DFT results

We ran r2SCAN + Boltzmann transport with a constant relaxation time on Ir4Si5 (P21/m) (DFT-r2SCAN optimised structure, b_0 < a_0 < c_0) (remark: this method missed its lab check on Hall coefficients for a constant mean free path; so anisotropic that a polycrystal's value can lie far from the mean) and found that its ordinary weak-field Hall coefficient at 295 K (negative if electron-like) (averaged over directions) is -5.64 ×10⁻¹⁰ m³/C. We ran PBEsol + Boltzmann transport with a constant relaxation time on rock salt lutetium monotelluride (Fm-3m) (r2SCAN lattice parameters and atomic positions) (remark: the same calculation in r2SCAN missed its lab check on Hall coefficients for a constant mean free path; without dispersion, so weakly bound layers or chains may lie too far apart; the lattice has imaginary phonons at 295 K in one or more functionals) and found that its ordinary weak-field Hall coefficient at 295 K (negative if electron-like) is -2.27 ×10⁻¹⁰ m³/C. We ran HSE06 + Boltzmann transport with a constant relaxation time on Li2CuSn2 (I41/amd) (r2SCAN structure) (remark: the same calculation in r2SCAN missed its lab check on Hall coefficients for a constant mean free path) and found that its ordinary weak-field Hall coefficient at 295 K (negative if electron-like) (field along a) is 4.10 ×10⁻¹⁰ m³/C, its ordinary weak-field Hall coefficient at 295 K (negative if electron-like) (field along c) is 2.38 ×10⁻¹⁰ m³/C and its ordinary weak-field Hall coefficient at 295 K (negative if electron-like) (averaged over directions) is 3.53 ×10⁻¹⁰ m³/C. We ran r2SCAN + Boltzmann transport with a constant mean free path on Mo2SbS2 (P21/m) (DFT-r2SCAN optimised structure, b_0 < a_0 < c_0) (remark: this method missed its lab check; so anisotropic that a polycrystal's value can lie far from the mean) and found that its ordinary weak-field Hall coefficient at 295 K (negative if electron-like) (averaged over directions) is 4.21 ×10⁻¹⁰ m³/C. We ran r2SCAN + Boltzmann transport with a constant relaxation time on SrNi12B6 (R-3m) (r2SCAN structure) (remark: this method missed its lab check on Hall coefficients for a constant mean free path) and found that its ordinary weak-field Hall coefficient at 295 K (negative if electron-like) (field along a) is -1.34 ×10⁻¹⁰ m³/C, its ordinary weak-field Hall coefficient at 295 K (negative if electron-like) (field along c) is -0.820 ×10⁻¹⁰ m³/C and its ordinary weak-field Hall coefficient at 295 K (negative if electron-like) (averaged over directions) is -1.17 ×10⁻¹⁰ m³/C. When L12 LaPd3 is calculated with PBEsol + Boltzmann transport with electron-phonon scattering (remark: the same calculation in r2SCAN missed its lab check on Hall coefficients for a constant mean free path), the ordinary weak-field Hall coefficient at 295 K (negative if electron-like) is 1.18 ×10⁻¹⁰ m³/C and the phonon-limited Hall mobility at 295 K is 16 cm²/(V s). We ran r2SCAN + Boltzmann transport with a constant mean free path on YRe4Si2 (P42/mnm) (r2SCAN lattice parameters and atomic positions) (remark: this method missed its lab check; the bands' parts of the mean Hall coefficient nearly cancel, so unequal scattering could change even its sign; so anisotropic that a polycrystal's value can lie far from the mean) and found that its ordinary weak-field Hall coefficient at 295 K (negative if electron-like) (field along a) is 0.482 ×10⁻¹⁰ m³/C, its ordinary weak-field Hall coefficient at 295 K (negative if electron-like) (field along c) is 0.813 ×10⁻¹⁰ m³/C and its ordinary weak-field Hall coefficient at 295 K (negative if electron-like) (averaged over directions) is 0.592 ×10⁻¹⁰ m³/C. We ran r2SCAN + spin-orbit coupling + Boltzmann transport with a constant mean free path on YRh2Si2 (I4/mmm) (r2SCAN lattice parameters and atomic positions) (remark: the same calculation in r2SCAN missed its lab check) and found that its ordinary weak-field Hall coefficient at 295 K (negative if electron-like) (field along a) is 4.43 ×10⁻¹⁰ m³/C, its ordinary weak-field Hall coefficient at 295 K (negative if electron-like) (field along c) is 2.48 ×10⁻¹⁰ m³/C and its ordinary weak-field Hall coefficient at 295 K (negative if electron-like) (averaged over directions) is 3.78 ×10⁻¹⁰ m³/C.